Task: estimate the ωB97M-V//ωB97X-D3(BJ) result for the gas-phase abstraction W((CH3)3CN)2(N(CH3)2)2 + H → W(CH3C(CH2)(CH3)N)((CH3)3CN)(N(CH3)2)2 + H2 (remark: this method missed its lab check on activation energies).
Answer: activation enthalpy at 298 K relative to the separated reactants on the doublet surface 39.6 kJ/mol